Compound & Symmetry & Case & Theory & Remark & Result & expt. \\
\hline
CdFe$_4$V$_2$O$_{12}$ & R3m, rhombohedral & - & r2SCAN+U & - & formation energy -1.86 eV/atom & - \\
Fe$_3$O(HPO$_4$)$_2$(OH)$_3$ & Cm, monoclinic & - & r2SCAN+U+rVV10 & - & formation energy -1.67 eV/atom & - \\
BiPtO4 & C2 & - & r2SCAN+rVV10 & - & average volume per atom 12.9 Å^3/atom & - \\
SrCa$_2$RuH$_8$ & P$\bar{3}$m1, trigonal & - & r²SCAN & - & crystallographic density D$_x$ 3.13 g/cm3; ΔE vs. competing phases 68 meV atom⁻¹; cohesive energy 3.21 eV/atom & - \\
aluminium sulfide (Al$_2$S$_3$) & I$\bar{4}$2d, tetragonal & - & r²SCAN & - & bulk elastic modulus 4 GPa & - \\
Na$_2$VMnH$_6$ & Fm$\bar{3}$m, cubic & - & r²SCAN & - & computed min. direct gap 1.37 eV & - \\
molybdenum(V) oxide (Mo$_2$O$_5$) & C2/c, monoclinic & - & r2SCAN+U & - & formation energy -1.94 eV/atom & - \\
AlTiNS$_2$ & Cm, monoclinic & - & r2SCAN+rVV10 & - & formation energy -1.51 eV/atom & - \\
Cr$_2$CoGa & P2/m, monoclinic & - & r²SCAN & - & max. atomic moment 3.11 μB; saturation magnetic polarisation J$_s$ 0.09 T; absolute value of the spin polarization at E$_F$ 17 % & Cr2CoGa (phase not stated): saturation magnetisation = 0.0528 T (possibly incomplete atomic order) \\
Ni$_2$CoS$_6$ & P2$_1$/c, monoclinic & - & r²SCAN & the magnetic order is undecided & total magnetic moment per atom 0.00 μB per atom & - \\
MgV3O8 & P21/c & - & r2SCAN+U & - & average volume per atom 12.4 Å^3/atom & - \\
Y2Cu5Bi & P4/mmm & - & r²SCAN & - & total magnetic moment per atom 0.00 μB per atom & - \\
SiB$_2$O$_5$ & Cmc2$_1$, orthorhombic & - & HSE06 & - & computed min. direct gap 9.09 eV & - \\
ZrSi$_6$ & Cmcm, orthorhombic & - & r²SCAN & - & crystallographic density D$_x$ 3.27 g/cm3; ΔE vs. competing phases 140 meV atom⁻¹; cohesive energy 4.96 eV/atom; DOS at the Fermi level 0.18 per eV per atom & - \\
Li$_{19}$Sc$_4$RhGe$_8$ & F$\bar{4}$3m, cubic & ISPIN = 1 & r²SCAN & - & shear modulus 33.3 GPa; E 81.8 GPa & - \\
ThMn$_2$Ge$_2$ & I4/mmm, tetragonal & - & r²SCAN & - & average volume per atom 18.9 Å^3/atom & - \\
Al$_3$Si$_4$Sb$_3$ & P3, trigonal & - & r2SCAN+rVV10 & - & computed energy band gap 0.23 eV & - \\
BaTiAs2 & Cmce & - & r²SCAN & - & formation energy -1.09 eV/atom & - \\
LiInSnP$_2$S & Pca2$_1$, orthorhombic & gap: HSE06, wavelength: 589, thickness: 500 & r2SCAN with independent particles and HSE06's gap & - & variation of the optical absorption onset with polarisation 0.10 eV; α at λ = 589 nm 0.00 per μm; theoretical maximum solar cell efficiency for a film 500 nm thick 16.4 %; IPA optical dielectric constant 7.39 & - \\
ZnFe$_3$N$_4$ & P$\bar{4}$3m, cubic & - & r²SCAN & - & bulk elastic modulus 164 GPa & - \\
Pd$_5$Te$_3$ & C2, monoclinic & - & r2SCAN+rVV10 & - & ΔE vs. competing phases 40 meV atom⁻¹; cohesive energy 4.05 eV/atom; DOS at the Fermi level 0.35 per eV per atom & - \\
Cs$_3$Er$_2$Br$_3$Cl$_6$ & P$\bar{3}$m1, trigonal & - & HSE06 & 4f levels left out & computed min. direct gap 5.81 eV; computed band gap with SOC 5.55 eV & - \\
Cs$_2$KZrSF$_5$ & I4mm, tetragonal & - & r²SCAN & - & crystallographic density D$_x$ 3.73 g/cm3; ΔE vs. competing phases -4 meV atom⁻¹; cohesive energy 4.69 eV/atom & - \\
VMn$_3$Al$_2$C$_2$ & P6$_3$/mmc, hexagonal & - & PBEsol & the magnetic order is undecided & total magnetic moment per atom 0.00 μB per atom & - \\
Si$_3$B$_{22}$C$_4$ & P1, triclinic & - & HSE06 & - & computed energy band gap 2.95 eV & - \\
(10$\bar{1}$4) CsTiTe$_2$ surface & R$\bar{3}$m, rhombohedral & - & r²SCAN & - & surface energy per unit area 0.14 J m-2 & - \\
ordered Mg$_{0.25}$Cd$_{0.75}$Te & P$\bar{4}$3m, cubic & - & r2SCAN+rVV10 & - & average volume per atom 34.3 Å^3/atom & - \\
NiPd$_2$Cu & Fm$\bar{3}$m, cubic & - & r²SCAN & - & average volume per atom 13.1 Å^3/atom & - \\
ordered Sn$_{0.75}$Ge$_{0.25}$ & P$\bar{4}$m2, tetragonal & - & r²SCAN & - & crystallographic density D$_x$ 5.54 g/cm3; ΔE vs. competing phases 39 meV atom⁻¹; cohesive energy 3.34 eV/atom; DOS at the Fermi level 0.04 per eV per atom & - \\
KLiTiF$_5$ & P4/nmm, tetragonal & ion: Li, by: vacancy, directions: 1 & a learned potential (on structures that it relaxed and DFT didn't) & - & ML-potential V_Li hopping barrier E$_{mig}$ for the easiest percolating pathway 0.66 eV & - \\
V$_3$O$_4$ & I4$_1$md, tetragonal & transition: Néel & HSE06 fit to orders & - & mean-field Néel temperature T_N from HSE06 energy mapping 655 K; Weiss temperature θ from exchange constants fitted to HSE06 spin-configuration energies -214 K; HSE06 spin-wave bandwidth from exchange constants fitted to magnetic orderings 201 meV; magnon speed from a fit to HSE06 energies of magnetic configurations 10.4 km/s & - \\
K$_{16}$LiV$_8$Mn$_7$H$_{48}$ & Fm$\bar{3}$m, cubic & - & r2SCAN+rVV10 & - & crystallographic density D$_x$ 2.57 g/cm3; ΔE vs. competing phases 38 meV atom⁻¹; cohesive energy 2.65 eV/atom; DOS at the Fermi level 0.09 per eV per atom & - \\